Computed values

SiC3 (C2) by PET-MAD-S 1.6 (machine-learned potential) -> enthalpy of formation 1.00 eV atom⁻¹
(0 1 0) monoclinic PtPdGe2 surface (P21/m), slab thickness = 3.6 Å by DFT (LDA) (remark: doubtful: it includes the strain energy of another functional's geometry) -> γ_surf 1.15 J/m2